## t-ZrO$_2$, substitutional platinum impurity at the zirconium site
DD-RSH-CAM results
remark: spin-orbit coupling matters here, and is left out; less sure for a partly filled d or f shell; an unsure finite-size correction; the carriers may be the host's own; a charge may not be stable
ε(+6/+5) − E$_v$: 0.98 eV
E$_c$ − ε(+6/+5): 5.69 eV

## Pd$_2$Si [P$\bar{6}$2m, #189], fluorine diffusing interstitially, at the highest-energy saddle point for 3D diffusion, F coordinated by 1 Si
DFT-r2SCAN results
d$_{min}$(F-Si): 1.67 angstrom
d(F–nearest ideal Si site): 1.37 angstrom
fluorine hopping distance: 3.03 angstrom

## interstitial N at the (011) twin boundary in MnP-type NiSi, 1.51 solute atoms per nm²
LAK + Landauer transport results
remark: the same calculation in r2SCAN missed its lab check on pure metals' clean boundaries; may not be converged
Δγ$_{GB}$ (specific resistance change from the clean GB): 0.030 fΩ m²
resistance-area product: 1.91 fΩ m²
average electron reflection coefficient: 51.7 %
areal Landauer conductance: 0.2702 ×10¹⁵ S/m²

## HfNi$_4$As$_2$ [P4$_2$/mnm, #136], after r2SCAN structural relaxation
r2SCAN+SOC + Boltzmann transport with a constant mean free path results
remark: the same calculation in r2SCAN missed its lab check
low-field ordinary Hall constant at 295 K for a field applied along the a direction (positive if hole-like): 0.780 ×10⁻¹⁰ m³/C
low-field ordinary R$_H$ (295 K, H ∥ c): -0.517 ×10⁻¹⁰ m³/C
ordinary Hall coefficient R$_0$ in the weak-field limit at 295 K, averaged over directions (negative for electron-like carriers): 0.348 ×10⁻¹⁰ m³/C

## amorphous Al$_2$O$_3$ surface with an OH density of 7.2 nm⁻², trichloro(cyclopentadienyl)hafnium adsorbed, 10 Pa gas pressure, 1.11 nm² cell
transition-state theory on optB88-vdW//r2SCAN+rVV10 results
remark: not checked against measurements; includes a surface proton's move; one patch of a glass that a learned potential made; the slab has a lower form
log10 of the fractional coverage of physisorbed or chemisorbed intact molecules in equilibrium with the gas at 250 °C, not counting reactions: 0.0

## TiSi$_2$ [Fddd, #70], O bound to the Ti vacancy, nearest neighbors of O: 2 Si
DFT-r2SCAN results
remark: rough, from a coarse k-mesh
relaxation volume: 1.9 Å³

## isolated neutral S–Ti atom pair, lowest state identified, atoms colliding head-on, vs. initial relative kinetic energy
scalar-relativistic Hartree-Fock results
remark: not checked against measurements
minimum approach distance at an energy of 1 eV: 1.693 angstrom
minimum approach distance at an energy of 3 eV: 1.634 angstrom
minimum approach distance at an energy of 10 eV: 1.470 angstrom
minimum approach distance at an energy of 30 eV: 1.224 angstrom
minimum approach distance at an energy of 100 eV: 0.937 angstrom
minimum approach distance at an energy of 300 eV: 0.703 angstrom

## α-quartz SiO$_2$ [P3$_2$21, #154], boron-phosphorus pair (B$_{Si}$–P$_{Si}$), charge -1, spin 1/2, about C1 symmetry, nucleus: Si with 4 O at 1.60 to 1.63 Å, 3.13 Å from the atom with the most spin
PBEsol on HSE06 geometries results
remark: this charge is never the stable one; the isotropic part lacks core polarization
Fermi-contact hyperfine coupling a for silicon-29: -16.4 MHz
axial spin-dipolar term b of the ²⁹Si A-tensor (A∥ = a$_{iso}$ + 2b): -2.22 MHz

## β-Si3N4(0001) with 6.0 Si-H and 6.0 NH per nm², butanethiol adsorbed, 1.50 nm² cell
ωB97M-V//r2SCAN+rVV10 results
remark: not checked against measurements
molecular ΔE$_{ads}$ (negative for binding): -0.63 eV

## low-density a-InGaZnO$_4$ (ρ = 5.24 g/cm³), O atom (bonded to 1 In, 1 Ga and 2 Zn; 3.28 Å from the defect) at an O vacancy (charge +2; the missing O was bonded to 1 Ga and 2 Zn; nearest metals Zn at 2.1 Å, Zn at 3.1 Å, Zn at 3.3 Å, Zn at 3.4 Å and In at 3.4 Å)
DFT-r2SCAN results
remark: not checked against measurements; a learned potential made the glass; includes a lasting rearrangement of the glass; without the cell's charged background, about 0.2 eV higher per unit of positive charge; with the core hole its sign may differ
initial-state O 1s core-level shift (CLS) from the mean O binding energy in the defect-free film: 0.49 eV
initial-state ΔBE(O 1s) vs. the same atom without the defect: 0.19 eV

## amorphous phase of In-Ga-Zn-O with 1:3:6 cation stoichiometry, In atom (bonded to 5 O and 1 H; to 6 O without the defect; 2.05 Å from the defect) at an O vacancy holding one H (charge +1; as H on metal; the missing O was bonded to 2 In, 1 Ga and 1 Zn; nearest metals In at 1.8 Å, Zn at 2.2 Å, Ga at 2.2 Å, In at 2.5 Å and Zn at 3.4 Å)
LAK on r2SCAN geometries results
remark: such values missed their lab check, which had only other elements; a learned potential made the glass; includes a lasting rearrangement of the glass
C_Q (e²qQ/h) of ¹¹⁵In: -196 MHz

## isolated neutral Se–Pd atom pair, lowest electronic state identified
scalar-relativistic r2SCAN results
HOMO energy at 0.8 Å: -6.74 eV
HOMO energy at 0.9 Å: -6.03 eV
HOMO energy at 1 Å: -5.23 eV
HOMO energy at 1.1 Å: -4.89 eV
HOMO energy at 1.2 Å: -5.15 eV
HOMO energy at 1.3 Å: -5.36 eV